First-principles data

## Hf2Pd9Zn (#123)
DFT-r2SCAN results
real part of the dielectric constant at a wavelength of 633 nm: 19
imaginary part of the relative permittivity at 633 nm: 33

## RuSc4Zn3 (#123)
DFT-r2SCAN results
real part of the dielectric constant at a wavelength of 633 nm: 0.96
imaginary part of the relative permittivity at 633 nm: 16

## Ga4In5Zn (#12)
DFT-r2SCAN results
real part of the dielectric constant at a wavelength of 633 nm: -48
imaginary part of the relative permittivity at 633 nm: 19

## Pd3Sc2Ti (#65)
DFT-r2SCAN results
real part of the dielectric constant at a wavelength of 633 nm: -4.7
imaginary part of the relative permittivity at 633 nm: 9.0

## CoFe2Rh (#123)
DFT-r2SCAN results
real part of the dielectric constant at a wavelength of 633 nm: 4.8
imaginary part of the relative permittivity at 633 nm: 20

## Co5Fe3 (#123)
DFT-r2SCAN results
real part of the dielectric constant at a wavelength of 633 nm: -1.9
imaginary part of the relative permittivity at 633 nm: 17

## Pd4CuSn (C2/m)
DFT-r2SCAN results
real part of the dielectric constant at a wavelength of 633 nm: -7.8
imaginary part of the relative permittivity at 633 nm: 15

## Ge2HNi6 (#225)
DFT-r2SCAN results
real part of the dielectric constant at a wavelength of 633 nm: -16
imaginary part of the relative permittivity at 633 nm: 24

## Ba2ZnSn7 (P-4m2)
DFT-r2SCAN results
real part of the dielectric constant at a wavelength of 633 nm: -3.2
imaginary part of the relative permittivity at 633 nm: 21

## Mo2Nb3W2 (#2)
DFT-r2SCAN results
real part of the dielectric constant at a wavelength of 633 nm: -4.7
imaginary part of the relative permittivity at 633 nm: 25

## CuInNiPt (#216)
DFT-r2SCAN results
real part of the dielectric constant at a wavelength of 633 nm: -5.8
imaginary part of the relative permittivity at 633 nm: 19

## Ba2Bi4CaPd3 (#115)
r²SCAN+rVV10 results
real part of the dielectric constant at a wavelength of 633 nm: 3.4
imaginary part of the relative permittivity at 633 nm: 8.4

## Ca3RhZn (#59)
DFT-r2SCAN results
real part of the dielectric constant at a wavelength of 633 nm: -4.8
imaginary part of the relative permittivity at 633 nm: 11

## BaCu3Si (P4/nmm)
DFT-r2SCAN results
real part of the dielectric constant at a wavelength of 633 nm: -2.5
imaginary part of the relative permittivity at 633 nm: 16

## Ba2IrO6Zr (#225)
DFT-r2SCAN results
real part of the dielectric constant at a wavelength of 633 nm: 4.8
imaginary part of the relative permittivity at 633 nm: 0.06

## Ca2Ir2Pa (#15)
DFT-r2SCAN results
real part of the dielectric constant at a wavelength of 633 nm: 5.4
imaginary part of the relative permittivity at 633 nm: 18

## NbSiTi2 (#63)
DFT-r2SCAN results
real part of the dielectric constant at a wavelength of 633 nm: 0.78
imaginary part of the relative permittivity at 633 nm: 25

## AuSnTe3Y (#63)
r²SCAN+rVV10 results
real part of the dielectric constant at a wavelength of 633 nm: 22
imaginary part of the relative permittivity at 633 nm: 19

## Ni7P2Sn (#139)
DFT-r2SCAN results
real part of the dielectric constant at a wavelength of 633 nm: -4.6
imaginary part of the relative permittivity at 633 nm: 17

## BaAg2Au (R-3m)
DFT-r2SCAN results
real part of the dielectric constant at a wavelength of 633 nm: -6.6
imaginary part of the relative permittivity at 633 nm: 7.5

## InPdSr (#57)
DFT-r2SCAN results
real part of the dielectric constant at a wavelength of 633 nm: -8.3
imaginary part of the relative permittivity at 633 nm: 15

## Ca2GeRh2Si (#99)
DFT-r2SCAN results
real part of the dielectric constant at a wavelength of 633 nm: 3.0
imaginary part of the relative permittivity at 633 nm: 14

## AlScZn (#187)
DFT-r2SCAN results
real part of the dielectric constant at a wavelength of 633 nm: -1.2
imaginary part of the relative permittivity at 633 nm: 13

## Ag12Al6Ga (#148)
DFT-r2SCAN results
real part of the dielectric constant at a wavelength of 633 nm: -17
imaginary part of the relative permittivity at 633 nm: 18

## GaIrSr3 (#59)
DFT-r2SCAN results
real part of the dielectric constant at a wavelength of 633 nm: -2.9
imaginary part of the relative permittivity at 633 nm: 9.1

## NiRh3Y2 (#166)
DFT-r2SCAN results
real part of the dielectric constant at a wavelength of 633 nm: -5.2
imaginary part of the relative permittivity at 633 nm: 21

## Al3ZnZr2 (#166)
DFT-r2SCAN results
real part of the dielectric constant at a wavelength of 633 nm: 7.8
imaginary part of the relative permittivity at 633 nm: 28

## BiHfPd2 (#123)
DFT-r2SCAN results
real part of the dielectric constant at a wavelength of 633 nm: 1.2
imaginary part of the relative permittivity at 633 nm: 23

## GaPtY2 (#11)
DFT-r2SCAN results
real part of the dielectric constant at a wavelength of 633 nm: -5.4
imaginary part of the relative permittivity at 633 nm: 15

## Sc6Ir5Cu (Cmmm)
DFT-r2SCAN results
real part of the dielectric constant at a wavelength of 633 nm: -6.7
imaginary part of the relative permittivity at 633 nm: 13

## As4La5Se (#71)
r²SCAN+rVV10 results
real part of the dielectric constant at a wavelength of 633 nm: 9.7
imaginary part of the relative permittivity at 633 nm: 7.4

## BiInMg (#62)
r²SCAN+rVV10 results
real part of the dielectric constant at a wavelength of 633 nm: -4.7
imaginary part of the relative permittivity at 633 nm: 27